Formula  Symmetry  System  Method  Remark  Theoretical minimum direct energy gap [eV]
CdSnO2  P4mm  at the lattice parameters of CaSnO2  PBE0@PBE  doubtful: the step to a band edge, which was taken from another method's bands, may not hold here  1.984